monoclinic ZrO2 [#14], defect pair of a Cl-on-O substitution and a F-on-O substitution, charge +1, spin 1/2, on the O site with 3 Zr at a mean 2.09 Å and the O site with 3 Zr at a mean 2.09 Å, about C1 symmetry, nucleus: Cl with 3 Zr at 2.45 to 2.64 Å, 1 F at 2.61 Å and 3 O at 2.69 to 2.79 Å, part of the defect, 2.45 Å from the atom with the most spin by HSE06 => quadrupole coupling eQVzz/h of ³⁵Cl 10.3 MHz, field-gradient asymmetry η 0.67, net spin on the atom (in its Voronoi cell) 0.022 electrons, net p spin on the atom (in its PAW sphere) -0.002 electrons, net d spin on the atom (in its PAW sphere) 0.006 electrons